| Crystal | Space group | System | Method | Calculated band gap [eV] |
|---|---|---|---|---|
| C₄H₅N₃O₂ | P1 | at 6 GPa | r2SCAN+D3(BJ) | 2.0 |